MACE-MPA-0 (machine-learned potential) gives scandium orthoniobate (ScNbO4) in C2/m an E_f of -3.2 eV per atom.
optB88-vdW gives CoPtCu in P4/nmm an E_f of -0.1 eV per atom.
r2SCAN gives CuAgCa2As2 in P-6m2 an E_f of -0.9 eV per atom.
LDA gives Al2GaP3 in Immm an E_f of -0.3 eV per atom.
PBEsol gives ordered Cd0.2Hg0.6Zn0.2S in R3m an E_f of -0.4 eV per atom.
r2SCAN+rVV10 predicts that MgCd2P2 in P-3m1 (remark: doubtful: it includes the strain energy of another functional's geometry) has an E_f of -0.3 eV per atom.
MACE-MPA-0 (machine-learned potential) predicts that Sr2MgN6C6O6 in R-3 has an E_f of -1.3 eV per atom.
r2SCAN predicts that PbSn2Si in P-6m2 has an E_f of 0.2 eV per atom.
HSE06 predicts that CuAuAgSbSe4 in I-4 has an E_f of -0.1 eV per atom.
rev-vdW-DF2 predicts that HfAg2BaS4 in I222 has an E_f of -1.3 eV per atom.
HSE06 gives BaSrCoNiO6 in F-43m (remark: doubtful) an E_f of -1.6 eV per atom.
PBEsol gives InPdPt in C2/m an E_f of -0.5 eV per atom.
MS-B86bl predicts that Al3Ir4Hf in P4/mmm has an E_f of -1.0 eV per atom.
SG4 gives Pd6WMg in P4/mmm an E_f of -0.3 eV per atom.
HSE06 predicts that delta-Al3Pd2 has an E_f of -0.9 eV per atom.
MACE-MPA-0 (machine-learned potential) gives ordered ReSTe0.25Se0.75 in R3m an E_f of -0.5 eV per atom.
BEEF-vdW gives AuKNaP in Ama2 an E_f of -0.5 eV per atom.
r2SCAN gives Al8NP7 in P-4m2 an E_f of -0.8 eV per atom.
rSCAN gives Al6CuBa in P4/mmm an E_f of -0.2 eV per atom.
PBEsol predicts that ordered Hf0.5Ti1.5Pd in P4mm has an E_f of -0.5 eV per atom.
MACE-MPA-0 (machine-learned potential) predicts that LuYBa2O5 in P1 has an E_f of -3.2 eV per atom.
HSE06 predicts that Sr2Pd3Ge in R-3m (remark: doubtful: it includes the strain energy of another functional's geometry) has an E_f of -0.8 eV per atom.
HSE06 predicts that Al3Ga2Ta in P-4m2 has an E_f of -0.1 eV per atom.
MACE-MPA-0 (machine-learned potential) predicts that MgZn3S2Se2 in R-3m has an E_f of -0.7 eV per atom.
HSE06 gives HgZn2Te3 in I2_12_12_1 an E_f of -0.4 eV per atom.
PBEsol gives Pd3Sr2 in Immm an E_f of -0.6 eV per atom.
rMS-RPBEl predicts that CsBrF6 in R-3m has an E_f of -1.4 eV per atom.
r2SCAN predicts that Al3Sc2YN6 in P-3m1 has an E_f of -1.6 eV per atom.
SevenNet-l3i5 (machine-learned potential) gives CuLi2SbS4 in I-4 an E_f of -0.7 eV per atom.
When TaAl (phase not stated) is measured, the formation enthalpy is -19.2 kcal/mol (298 K). PBEsol gives TaAl in P-6m2 an E_f of -0.2 eV per atom.
RPA@r2SCAN predicts that Mo2TiS5Se in P3m1 has an E_f of -1.1 eV per atom.
PBEsol gives ordered CsTa0.5Nb0.5O3 in Imm2 (remark: doubtful: it relaxed to a cell whose proportions differ from the given one's by over 8%) an E_f of -2.5 eV per atom.